Y2MoRu3 (R-3m) was studied in r²SCAN+rVV10, where its enthalpy of formation equals -0.28 eV per atom.
Within r2SCAN, copper germanium telluride (Imm2, no. 44) is found to have an enthalpy of formation of -0.12 eV per atom. Experiment gives Cu2GeTe3 (phase not stated) a formation enthalpy of -92 kJ/mol (298 K, EMF).
Within r²SCAN+rVV10, Ca2Sb (I4/mmm, no. 139) is found to have an enthalpy of formation of -1.07 eV per atom.
AsGe23N24V72 (Fmm2, no. 42) was studied in r2SCAN, where its enthalpy of formation equals -0.81 eV per atom.